HSEsol run on Mg2PtGaO6 [R3] finished: density of electronic states g(E) within roughly 0.4 eV on either side of the Fermi level = 0.296 states/eV per atom
DFT (PBEsol) run on SrCu [No. 62], neutral vacancy on the copper sublattice (site 1 of 2), simulation box of 32 atoms finished: density of electronic states g(E) within roughly 0.4 eV on either side of the Fermi level = 0.569 states/eV per atom
HISS run on NiAl2O4 [Fd-3m], Sn substituting for Al, 1 in 16 finished: M_tot per cell = 15 μB, highest spin moment of any atom = 1.713 μB
vdW-DF2 run on In7Ag [P-6m2] (remark: doubtful: it includes the strain energy of another functional's geometry) finished: ΔH_f = 0.2 eV/atom
hybrid DFT (HSE06) run on Cu2HgGeSSe3 [No. 8], (010) surface plane, film 4.0 angstroms in thickness finished: E_vac − E_VBM = 6.3 eV
HISS run on Hf3C2 [R-3m], (11-20) surface, 9.8 Å film finished: work function Φ = 3.3 eV
DFT (r2SCAN) run on SrPd2Bi [No. 166], neutral vacancy on the strontium sublattice, 32-atom cell, chemical potentials of the pure elements finished: formation energy E_f = 3.4 eV
DFT (r2SCAN) run on Ba2GaAsO [No. 2], neutral vacancy on the gallium sublattice, simulation box of 30 atoms finished: mean outward NN displacement Δr around the defect = 1.252 Å, greatest distance moved by any host atom = 1.256 Å
DFT (LDA) run on ScIrRh6 [No. 225], neutral antisite iridium on the rhodium sublattice, simulation box of 32 atoms finished: density of electronic states g(E) within roughly 0.4 eV on either side of the Fermi level = 0.923 states/eV per atom
DFT (PBEsol) run on Ga4B2As5Sb [No. 156] finished: polycrystalline shear modulus in the Voigt-Reuss-Hill approximation = 45.96 GPa, isotropic Young's modulus in the Voigt–Reuss–Hill (VRH) scheme = 115.2 GPa, elastic constant C11 = 138.5 GPa, elastic constant C12 = 44.46 GPa, elastic constant C13 = 39.47 GPa
DFT (PBEsol) run on FrVTe2 [C2/c] finished: atomic volume = 39 Å³ per atom
vdW-DF-cx run on La2PdAl6, (10-10)-oriented film, ~10 Å thick, indexed on the ordered crystal's axes, outermost Al replaced by In finished: calculated bandgap energy = 0.0 eV
DFT (PBEsol) run on Na2MgSnSe4 [No. 82], (100) surface plane, film 6.9 angstroms in thickness finished: electron affinity = 3.9 eV
r2SCAN+D3(BJ)-ATM run on Ti3Nb3Si4 [Amm2], neutral Si vacancy (site 3 of 3), 30-atom cell finished: density of electronic states g(E) within roughly 0.4 eV on either side of the Fermi level = 0.529 states/eV per atom
hybrid DFT (HSE06) run on BaZn2AlSn [I4mm], (100) surface, 6.9 Å film (remark: doubtful: it includes the strain energy of another functional's geometry) finished: surface energy σ = 0.8 J/m^2
DFT (PBEsol) run on La3RhIn3Si2 [No. 157], neutral antisite indium on the lanthanum sublattice, 27-atom cell, chemical potentials of the pure elements finished: formation energy E_f = 2.1 eV